First-principles data

## amorphous SiO2 with 4.1 OH/nm², bis(2,4-dimethylpentadienyl)ruthenium adsorbed on a full inhibitor layer of (dimethylamino)trimethylsilane (bound by SiMe3(NMe2) + H* → SiC3H9* + C2H7N; 2.8 per nm²), lateral cell area: 1.45 nm²
transition-state theory on optB88-vdW//r2SCAN+rVV10 results
remark: not checked against measurements; one patch of a glass that a learned potential made; the slab has a lower form; with estimated vibrations
log10 of the rate constant of molecular desorption in s⁻¹ (150 °C): 10.2
log10 of the rate constant of molecular desorption in s⁻¹ (250 °C): 11.9
log10 of the rate constant of molecular desorption in s⁻¹ (350 °C): 13.0

## clean Mo(110) surface, tetrakis(dimethylamido)hafnium adsorbed on a full inhibitor layer of bis(dimethylamino)dimethylsilane (bound by SiMe2(NMe2)2 → SiC6H17N2* + ½ H2; 2.0 per nm²), lateral cell area: 1.54 nm²
transition-state theory on optB88-vdW//r2SCAN+rVV10 results
remark: not checked against measurements; with estimated vibrations
log10 of the rate constant of molecular desorption in s⁻¹ (150 °C): 10.2
log10 of the rate constant of molecular desorption in s⁻¹ (250 °C): 11.9
log10 of the rate constant of molecular desorption in s⁻¹ (350 °C): 13.1

## clean Cu(110) surface, tetrakis(dimethylamido)hafnium adsorbed on a full inhibitor layer of butanethiol (bound by BuSH → C4H9S* + ½ H2; 5.6 per nm²), less one molecule per cell,, lateral cell area: 1.08 nm²
transition-state theory on rev-vdW-DF2//r2SCAN+rVV10 results
remark: not checked against measurements; with estimated vibrations
log10 of the rate constant of molecular desorption in s⁻¹ (150 °C): 12.5

## amorphous Al2O3 with 7.2 OH per nm², full inhibitor layer of trimethylamine (bound by NMe3 → NMe3*), 1.11 nm² cell, 0.9 molecules per nm²
transition-state theory on HSE06-D3(BJ)//r2SCAN+rVV10 results
remark: r2SCAN+rVV10 missed its lab check on layers' densities and losses; another form might fill its gaps; one patch of a glass that a learned potential made; the slab has a lower form; this layer may not form
log10 of the rate constant of molecular desorption in s⁻¹ (150 °C): 3.2
log10 of the rate constant of molecular desorption in s⁻¹ (250 °C): 5.9
log10 of the rate constant of molecular desorption in s⁻¹ (350 °C): 7.8
log10 of the rate constant of molecular desorption in s⁻¹ (450 °C): 9.1

## amorphous HfO2 with 6.7 OH/nm², tricarbonyl(trimethylenemethane)ruthenium adsorbed on a full inhibitor layer of acetic acid (bound by AcOH + OH* → C2H3O2* + H2O; 6.7 per nm²), less one molecule per cell,, lateral cell area: 1.19 nm²
transition-state theory on optB88-vdW//r2SCAN+rVV10 results
remark: not checked against measurements; one patch of a glass that a learned potential made; with estimated vibrations
log10 of the rate constant of molecular desorption in s⁻¹ (150 °C): 10.6
log10 of the rate constant of molecular desorption in s⁻¹ (250 °C): 12.0
log10 of the rate constant of molecular desorption in s⁻¹ (350 °C): 12.8

## amorphous Si3N4 with 4.3 NH2 and 4.3 NH per nm², tricarbonyl(trimethylenemethane)ruthenium adsorbed on a full inhibitor layer of benzotriazole (bound by benzotriazole + NH2* → C6H4N3* + NH3; 3.4 per nm²), 1.16 nm² cell
transition-state theory on rev-vdW-DF2//r2SCAN+rVV10 results
remark: not checked against measurements; one patch of a glass that a learned potential made; the slab has a lower form; with estimated vibrations
log10 of the rate constant of molecular desorption in s⁻¹ (150 °C): 12.8

## amorphous TiO2 with 4.1 OH per nm², carrying the product of O-H* + MoF6 → O-MoF5* + HF (with that O pulled off the surface in the product's settled form), H2 adsorbed, lateral cell area: 1.46 nm²
transition-state theory on HSE06-D3(BJ)//r2SCAN+rVV10 results
remark: not checked against measurements; one patch of a glass that a learned potential made; the precursor's own reaction is doubtful; the reference surface relaxed to a lower form
log10 of the rate constant of molecular desorption in s⁻¹ (150 °C): 12.1
log10 of the rate constant of molecular desorption in s⁻¹ (250 °C): 12.0
log10 of the rate constant of molecular desorption in s⁻¹ (350 °C): 11.9
log10 of the rate constant of molecular desorption in s⁻¹ (450 °C): 11.8

## clean TiN(100), tricarbonyl(1,3-cyclohexadiene)ruthenium adsorbed on a full inhibitor layer of butanal (bound by butanal → C4H7O* + ½ H2; 5.6 per nm²), less one molecule per cell,, lateral cell area: 1.78 nm²
transition-state theory on optB88-vdW//r2SCAN+rVV10 results
remark: not checked against measurements; its electronic state is in doubt; with estimated vibrations
log10 of the rate constant of molecular desorption in s⁻¹ (150 °C): 10.3
log10 of the rate constant of molecular desorption in s⁻¹ (250 °C): 11.8
log10 of the rate constant of molecular desorption in s⁻¹ (350 °C): 12.8

## bare Ru(0001), tricarbonyl(trimethylenemethane)ruthenium adsorbed on a full inhibitor layer of methanesulfonic acid (bound by MeSO3H → CH3SO3* + ½ H2; 5.7 per nm²), 1.57 nm² cell
transition-state theory on optB88-vdW//r2SCAN+rVV10 results
remark: not checked against measurements; with estimated vibrations
log10 of the rate constant of molecular desorption in s⁻¹ (150 °C): 12.7

## Si(100)-(2×1) with Cl-Si-Si-Cl surface dimers (one Cl per dimer atom), SiCl4 adsorbed, lateral cell area: 1.18 nm²
transition-state theory on optB88-vdW//r2SCAN+rVV10 results
remark: not checked against measurements
log10 of the rate constant of molecular desorption in s⁻¹ (150 °C): 12.4
log10 of the rate constant of molecular desorption in s⁻¹ (250 °C): 13.0

## clean W(110) surface, tetrakis(dimethylamido)hafnium adsorbed on a full inhibitor layer of trimethylamine (bound by NMe3 → C3H8N* + ½ H2; 3.4 per nm²), less one molecule per cell,, lateral cell area: 1.48 nm²
transition-state theory on rev-vdW-DF2//r2SCAN+rVV10 results
remark: not checked against measurements; with estimated vibrations
log10 of the rate constant of molecular desorption in s⁻¹ (150 °C): 11.7

## amorphous Ta2O5 with 4.7 OH/nm², H2 adsorbed on a full inhibitor layer of (dimethylamino)trimethylsilane (bound by SiMe3(NMe2) + H* → SiC3H9* + C2H7N; 3.9 per nm²), lateral cell area: 1.27 nm²
transition-state theory on rev-vdW-DF2//r2SCAN+rVV10 results
remark: r2SCAN+rVV10 missed its lab check on layers' densities and losses; one patch of a glass that a learned potential made; the slab has a lower form
log10 of the rate constant of molecular desorption in s⁻¹ (150 °C): 12.4
log10 of the rate constant of molecular desorption in s⁻¹ (250 °C): 12.4
log10 of the rate constant of molecular desorption in s⁻¹ (350 °C): 12.4
log10 of the rate constant of molecular desorption in s⁻¹ (450 °C): 12.3

## amorphous Si2N2O with 1.7 NH2, 3.4 OH and 3.4 NH per nm², MoCl5 adsorbed on a full inhibitor layer of (dimethylamino)trimethylsilane (bound by SiMe3(NMe2) + H* → SiC3H9* + C2H7N; 2.5 per nm²), 1.18 nm² cell
transition-state theory on rev-vdW-DF2//r2SCAN+rVV10 results
remark: not checked against measurements; one patch of a glass that a learned potential made; the slab has a lower form; with estimated vibrations
log10 of the rate constant of molecular desorption in s⁻¹ (250 °C): 12.8

## bare C54-TiSi2(001), MoO2Cl2 adsorbed on a full inhibitor layer of ethanol (bound by EtOH → C2H5O* + H*; 5.1 per nm²), 1.57 nm² cell
transition-state theory on r2SCAN+rVV10 results
remark: not checked against measurements; it binds more strongly between the inhibitors; rates may be too high at low temperature; the slab has a lower form; with estimated vibrations
log10 of the rate constant of molecular desorption in s⁻¹ (250 °C): 12.4

## hydroxylated monoclinic ZrO2(-111) with 4.5 bridging OH nm⁻², H2 adsorbed on a full inhibitor layer of butylphosphonic acid (bound by BuPO3H2 + OH* → PC4H10O3* + H2O; 4.5 per nm²), lateral cell area: 1.33 nm²
transition-state theory on rev-vdW-DF2//r2SCAN+rVV10 results
remark: r2SCAN+rVV10 missed its lab check on layers' densities and losses; the reference surface relaxed to a lower form
log10 of the rate constant of molecular desorption in s⁻¹ (150 °C): 11.9
log10 of the rate constant of molecular desorption in s⁻¹ (250 °C): 11.8
log10 of the rate constant of molecular desorption in s⁻¹ (350 °C): 11.8
log10 of the rate constant of molecular desorption in s⁻¹ (450 °C): 11.7

## clean Pt(111) surface, tetrakis(dimethylamido)hafnium adsorbed on a full inhibitor layer of bis(dimethylamino)dimethylsilane (bound by SiMe2(NMe2)2 → SiC6H17N2* + ½ H2; 1.2 per nm²), lateral cell area: 1.67 nm²
transition-state theory on rev-vdW-DF2//r2SCAN+rVV10 results
remark: not checked against measurements; with estimated vibrations
log10 of the rate constant of molecular desorption in s⁻¹ (150 °C): 11.2